First-principles data

Calculations on HgZn7S6Te2 (space group P3m1, #156) (+1% equibiaxial strain in (0001)) with GGA-PBEsol (remark: doubtful) yield a lattice thermal conductivity in the c direction at 300 K of 2.023 W/m-K.